DFT results

Formula & System & Theory & Remark & Bonded F–W distance [Å] & Δz above the uppermost heavy atom of the adsorbate-free surface [Å] \\
\hline
amorphous Si3N4 with 4.3 NH2 and 4.3 NH per nm² & F atom (bonded to W; one of 5 alike) of intact adsorbed WF6, coverage 0.86 per nm² & r2SCAN+rVV10 & one small patch, and a learned potential made the glass; the surface is metastable, as it has a lower form; partly dissociated, with a bond stretched by over 18% & 1.87 & 2.2 \\